DFT results

crystal, space group, system, functional, volume [Å³ per atom]
In₀.₅Y₀.₅TaO₄, P2/c, statistically disordered mixed crystal, r²SCAN, 12.4
orthorhombic Nb₂HfC₂, Immm, -, r²SCAN, 13.9
orthorhombic CrInO₃, Pnma, -, r2SCAN+U, 10.5
orthorhombic SnSeS, Pmn2₁, -, r2SCAN+rVV10, 24.8